First-principles data

We ran r2SCAN meta-GGA on Y₄Ni₂InGe₄ (C2/m) and found that its volume is 19.8 Å³ per atom.